Computed values

crystal; space group; case; functional; remark; result; lab value
Au1 Ga1 O1 Te1; R3m; 2 GPa; rSCAN; -; density of states within about 0.2 eV of the Fermi energy 0.249 states/eV per atom; -
MoCrTe4; P-6m2; -; vdW-DF-cx; -; "density of states within about 0.2 eV of the Fermi energy 0.378 states/eV per atom; spin polarization near EF 77.99 %; largest atomic spin magnetic moment 2.380 μB"; -
CoCuAl; F-43m; -; LAK; -; "density of states within about 0.2 eV of the Fermi energy 0.852 states/eV per atom; mean Fermi velocity ⟨vF⟩ 3.067 10⁵ m/s"; -
cinnabar-type HgTe; P3₁21; -; r2SCAN+D3(BJ); doubtful; density of states within about 0.2 eV of the Fermi energy 0.480 states/eV per atom; -
Lu-In-Al compound LuIn₂Al; P4/mmm; cell parameters taken from LuIn₂Ga; PBEsol; doubtful: the k-mesh, or the interpolation on it, may be too coarse; "density of states within about 0.2 eV of the Fermi energy 0.455 states/eV per atom; mean Fermi velocity ⟨vF⟩ 6.499 10⁵ m/s"; -
tin tungsten sulfide SnWS₄; Cm; -; optB88-vdW; -; density of states within about 0.2 eV of the Fermi energy 0.340 states/eV per atom; -
alpha-NiS; P6₃/mmc; biaxially strained by +2.4% in the (112̄0) plane; PBE+D2; -; "density of states within about 0.2 eV of the Fermi energy 0.630 states/eV per atom; E(ε) − E(0) 6.246 meV per atom; average in-plane normal stress (+ tensile, − compressive) 3.365 GPa"; -
Mo1 O2 S2 W1; P6̄m2; 2 GPa; vdW-DF2; -; density of states within about 0.2 eV of the Fermi energy 0.169 states/eV per atom; -
L10 PdPt; -; -; r²SCAN; -; "density of states within about 0.2 eV of the Fermi energy 1.750 states/eV per atom; mean Fermi velocity ⟨vF⟩ 3.458 10⁵ m/s; VRH shear modulus G 58.56 GPa; polycrystalline Young's modulus (Hill) 162.0 GPa; elastic stiffness constant C11 337.5 GPa; elastic stiffness constant C12 159.6 GPa"; -
Pd-Ni compound PdNi₂; P6₃/mmc; -; PBEsol; -; "density of states within about 0.2 eV of the Fermi energy 2.023 states/eV per atom; spin polarization near EF -80.10 %; largest atomic spin magnetic moment 0.834 μB"; -
lead iron niobium oxide Pb₂FeNbO₆; P4/mmm; biaxially strained by -1.6% in the (001) plane; r²SCAN; -; "density of states within about 0.2 eV of the Fermi energy 0.144 states/eV per atom; spin polarization near EF -68.63 %; largest atomic spin magnetic moment 4.001 μB; E(ε) − E(0) 7.019 meV per atom; average in-plane normal stress (+ tensile, − compressive) -5.348 GPa"; unstrained PbFe0.5Nb0.5O3 (alloy, rhombohedral perovskite, R3): ordered moment 2.55 μB (polycrystal, for Fe, 4.2 K, neutron diffraction)
lithium iron sulfide LiFeS₂; P3̄m1; -; LDA; -; "density of states within about 0.2 eV of the Fermi energy 0.888 states/eV per atom; mean Fermi velocity ⟨vF⟩ 1.419 10⁵ m/s; spin polarization near EF -78.00 %; largest atomic spin magnetic moment 0.853 μB"; -
Nb-Mo-Ru compound NbMoRu₆; P4/mmm; biaxially strained by +3% in the (001) plane; r²SCAN; -; "density of states within about 0.2 eV of the Fermi energy 1.018 states/eV per atom; E(ε) − E(0) 29.59 meV per atom; average in-plane normal stress (+ tensile, − compressive) 10.51 GPa"; -
C1 Si3; P3m1; biaxially strained by -0.5% in the (0001) plane; r²SCAN; -; "density of states within about 0.2 eV of the Fermi energy 0.154 states/eV per atom; E(ε) − E(0) 0.422 meV per atom; average in-plane normal stress (+ tensile, − compressive) -1.026 GPa"; -
molybdenum arsenide MoAs; I4₁md; -; PBE; -; "density of states within about 0.2 eV of the Fermi energy 0.687 states/eV per atom; mean Fermi velocity ⟨vF⟩ 3.524 10⁵ m/s"; -
Ag-Cu-Ni-Sn compound Ag₃CuNi₂Sn₂; P4̄m2; uniaxial strain ε = +0.8% along [100]; PBE; -; "density of states within about 0.2 eV of the Fermi energy 0.450 states/eV per atom; E(ε) − E(0) 0.180 meV per atom; uniaxial stress (tension positive) 0.403 GPa"; -